Simulation summary

formula, symmetry, case, method, remark, result
BN, F-43m, "C on B's site next to C on B's site, charge +1, spin 1/2, about Cs symmetry, nucleus: C with 4 N at 1.42 to 1.52 Å, part of the defect, 2.85 Å from the atom with the most spin", r²SCAN on HSE06 geometries, -, Voronoi atomic spin population ρ 0.006 electrons
4H-SiC, -, "Os atom occupying a Si lattice site, 4H polytype, charge -1, spin 1/2, on the hexagonal site of Si, about Cs symmetry, nucleus: Si with 4 C at 1.87 to 1.90 Å, 3.09 Å from the atom with the most spin", DD-PBE0 on HSE06 geometries, -, Voronoi atomic spin population ρ 0.035 electrons
alpha-Al2O3, -, "Os atom occupying an Al lattice site, charge +1, spin 1, about C1 symmetry, nucleus: O with 3 Al at 1.90 to 2.07 Å and 1 Os at 1.98 Å, 1.98 Å from the atom with the most spin", r²SCAN on HSE06 geometries, not fully relaxed, Voronoi atomic spin population ρ 0.094 electrons
monoclinic HfO2, -, "F atom occupying an O lattice site next to a S atom occupying an O lattice site, charge 0, spin 1/2, on the O site with 3 Hf at a mean 2.08 Å and the O site with 3 Hf at a mean 2.08 Å, about C1 symmetry, nucleus: Hf with 7 O at 2.04 to 2.27 Å, 5.61 Å from the atom with the most spin", r²SCAN on HSE06 geometries, this charge is never the stable one, Voronoi atomic spin population ρ 0.007 electrons
hexagonal La2O3, No. 164, "Y atom occupying a La lattice site next to an Y atom occupying a La lattice site, charge +1, spin 1/2, about Cs symmetry, nucleus: La with 7 O at 2.37 to 2.71 Å, 4.34 Å from the atom with the most spin", HSE06, -, Voronoi atomic spin population ρ 0.002 electrons; atomic p spin population ρ_p (PAW sphere) 0.002 electrons; d-projected spin magnetization within the atom's PAW sphere -0.001 electrons
diamond cubic Si, -, "substitutional Ge next to substitutional S, charge +1, spin 1/2, about C3v symmetry, nucleus: Si with 4 Si at 2.35 to 2.36 Å, 3.65 Å from the atom with the most spin, mean of 3 alike", PBEsol on HSE06 geometries, -, Voronoi atomic spin population ρ 0.020 electrons
beta-Si3N4, P63/m, "Tc on Si's site, charge +1, spin 1, about Cs symmetry, nucleus: Si with 4 N at 1.71 to 1.75 Å, 3.13 Å from the atom with the most spin", HSE06, -, Voronoi atomic spin population ρ 0.008 electrons; l = 0 projected spin population in the atom's PAW sphere 0.002 electrons; atomic p spin population ρ_p (PAW sphere) 0.005 electrons; d-projected spin magnetization within the atom's PAW sphere 0.002 electrons
monoclinic ZrO2, -, "Te atom occupying an O lattice site, charge +1, spin 1/2, on the O site with 3 Zr at a mean 2.09 Å, about C1 symmetry, nucleus: Te with 2 O at 2.40 to 2.64 Å and 4 Zr at 2.60 to 2.96 Å, part of the defect and with the most spin", PBEsol on HSE06 geometries, this charge is never the stable one, Voronoi atomic spin population ρ 0.403 electrons
cubic Y2O3, Ia-3, "F on O's site next to Zr on Y's site, charge +1, spin 1/2, on the Y site with 6 O at a mean 2.28 Å, about C1 symmetry, nucleus: F with 3 Y at 2.29 to 2.42 Å, part of the defect, 2.81 Å from the atom with the most spin", HSE06, -, Voronoi atomic spin population ρ 0.021 electrons; l = 0 projected spin population in the atom's PAW sphere 0.001 electrons; atomic p spin population ρ_p (PAW sphere) 0.005 electrons
alpha-quartz SiO2, No. 154, "Mg atom occupying a Si lattice site next to the Li interstitial, charge +1, spin 1, about C2 symmetry, nucleus: Si with 4 O at 1.60 to 1.64 Å, 3.3 Å from the atom with the most spin, mean of 2 alike", HSE06, the ground state is unsure, Voronoi atomic spin population ρ 0.000 electrons
zinc blende InP, -, "As atom occupying an In lattice site, charge +1, spin 1/2, about Td symmetry, nucleus: In with 4 P at 2.56 Å, 4.97 Å from the atom with the most spin, mean of 12 alike", HSE06, -, Voronoi atomic spin population ρ 0.000 electrons
zinc blende Si0.5Ge0.5, No. 216, "Re atom occupying a Si lattice site, an ordered alloy, charge +1, spin 1, about Td symmetry, nucleus: Re with 4 Ge at 2.46 Å, part of the defect and with the most spin", DD-PBE0 on HSE06 geometries, -, Voronoi atomic spin population ρ 1.656 electrons
HfSiO4, No. 141, "La atom occupying a Hf lattice site next to an O-site vacancy, charge 0, spin 1/2, about Cs symmetry, nucleus: Hf with 8 O at 2.09 to 2.27 Å, 3.62 Å from the atom with the most spin", r²SCAN on HSE06 geometries, this charge is never the stable one, Voronoi atomic spin population ρ 0.010 electrons
cubic GaAs, -, "Si atom occupying an As lattice site next to a Ga-site vacancy, charge -1, spin 1/2, about Cs symmetry, nucleus: Ga with 4 As at 2.45 to 2.47 Å, 2.46 Å from the atom with the most spin", r²SCAN on HSE06 geometries, this charge is never the stable one, Voronoi atomic spin population ρ 0.010 electrons
alpha-Ge, -, "substitutional vanadium, at the measured lattice, charge -1, spin 1, about Td symmetry, nucleus: Ge with 3 Ge at 2.44 Å and 1 V at 2.47 Å, 2.47 Å from the atom with the most spin, mean of 4 alike", r²SCAN on HSE06 geometries, -, Voronoi atomic spin population ρ -0.032 electrons
wurtzite GaN, P63mc, "Al on Ga's site next to Mn on Ga's site, charge 0, spin 2, about Cs symmetry, nucleus: Mn with 4 N at 1.95 to 2.02 Å, part of the defect and with the most spin", HSE06, -, Voronoi atomic spin population ρ 3.820 electrons; l = 0 projected spin population in the atom's PAW sphere 0.025 electrons; atomic p spin population ρ_p (PAW sphere) 0.056 electrons; d-projected spin magnetization within the atom's PAW sphere 3.647 electrons
bixbyite In2O3, -, "Ga atom occupying an In lattice site next to a N atom occupying an O lattice site, charge 0, spin 1/2, on the In site with 6 O at a mean 2.19 Å, about C1 symmetry, nucleus: In with 6 O at 2.13 to 2.23 Å, 4.19 Å from the atom with the most spin", HSE06, -, Voronoi atomic spin population ρ 0.000 electrons; l = 0 projected spin population in the atom's PAW sphere -0.001 electrons
rutile SnO2, P42/mnm, "Mo on Sn's site, charge +1, spin 1/2, about D2h symmetry, nucleus: Mo with 6 O at 1.94 to 1.99 Å, part of the defect and with the most spin", PBEsol on HSE06 geometries, -, Voronoi atomic spin population ρ 0.689 electrons
diamond (C), -, "substitutional Si next to a lattice vacancy, charge +1, spin 1/2, about C2h symmetry, nucleus: C with 3 C at 1.51 to 1.53 Å and 1 Si at 2.00 Å, 2.7 Å from the atom with the most spin, mean of 4 alike", r²SCAN on HSE06 geometries, -, Voronoi atomic spin population ρ 0.061 electrons
ordered Hf0.5Zr0.5O2, No. 7, "Ga atom occupying a Hf lattice site next to an O-site vacancy, polar orthorhombic phase, Hf and Zr in alternate (001) planes, charge -2, spin 1/2, on the O site with 2 Hf and 1 Zr at a mean 2.11 Å, about C1 symmetry, nucleus: Zr with 7 O at 2.04 to 2.25 Å, 3.52 Å from the atom with the most spin", r²SCAN on HSE06 geometries, -, Voronoi atomic spin population ρ 0.014 electrons
zinc blende GaP, -, "Mg atom occupying a Ga lattice site next to a P-site vacancy, charge -3, spin 1/2, about Cs symmetry, nucleus: Ga with 4 P at 2.35 to 2.38 Å, 4.17 Å from the atom with the most spin, mean of 2 alike", DD-PBE0 on HSE06 geometries, -, Voronoi atomic spin population ρ 0.026 electrons
zircon (ZrSiO4), -, "N atom occupying an O lattice site, charge +3, spin 1, about C1 symmetry, nucleus: Si with 4 O at 1.58 to 1.77 Å, 2.41 Å from the atom with the most spin", HSE06, "this charge is never the stable one; a lower, rearranged state exists", Voronoi atomic spin population ρ 0.019 electrons; l = 0 projected spin population in the atom's PAW sphere 0.005 electrons; atomic p spin population ρ_p (PAW sphere) 0.008 electrons; d-projected spin magnetization within the atom's PAW sphere 0.005 electrons